## gaseous NbCl5(CO)⁺, doublet, cation of: carbonylpentachloroniobium
ωB97X-D3(BJ) results
θ_max(Cl–Nb–Cl): 150 deg